Nb4ZnSi (P4/mcc, #124), (211)-oriented surface by r²SCAN => work function 4.24 eV
CaGdAl4 (F-43m, #216), (100)-oriented surface by r²SCAN => work function 3.15 eV